First-principles data

Cd5Se2Te3 (I-4m2), +3.6% shear strain between [110] and [001] by DFT-PBEsol => energy difference ΔE with respect to the unstrained lattice 2.571 meV per atom, shear stress τ 0.723 GPa
barium bismuth tantalum sulfide Ba2BiTaS6 (R-3) by PET-OMat-S (machine-learned potential) => lowest q = 0 optical phonon frequency ν_opt (minus sign if imaginary) -68.04 1/cm
indium vanadium arsenide In3V3As8 (Pm) by DFT-PBE => volume 24.8 A^3/atom
RuCo2Si6 (Immm), at 10 GPa by DFT-PBEsol => d_max from Ru to its first coordination shell 2.398 angstrom, ΔV/V0 -4.602 %
Sn2Si3CGe4 (R3m), ε_biax = +3% in the (0001) plane by DFT-PBE => DOS near EF (about ±0.2 eV) 0.087 states/eV per atom, energy difference ΔE with respect to the unstrained lattice 18.41 meV per atom, average of the two in-plane principal stresses (tension taken as positive) 4.238 GPa
Al2SeS (Pmn21), +1% uniaxial strain along [001], other dimensions held by GW (G₀W₀@PBE) => theoretical Eg 2.67 eV
alpha-PbO2-type GeO2 by DFT-PBE (remark: doubtful) => reciprocal of the direction-averaged inverse hole effective mass 0.733 m0
GeSiO4 (P63), P3-type order, 100% pairs of dissimilar atoms by DFT-PBEsol (remark: doubtful: it includes the strain energy of another functional's geometry) => ΔE relative to the P321 configuration 8.156 meV per atom
Mg3AsH3 (Pm-3m) by PET-OMat-S (machine-learned potential) => lowest q = 0 optical phonon frequency ν_opt (minus sign if imaginary) -301.3 1/cm
lutetium vanadium cobalt boride LuV2Co2B (Cmm2) by DFT-PBE => formation enthalpy -0.23 eV/atom
MnTe2 (P63/mmc) by DFT (LDA) => net magnetic moment μ 0.40 Bohr magnetons per atom
Ni9Al3C (P4/mmm), at 6 GPa by DFT-PBE => volume 10.8 A^3/atom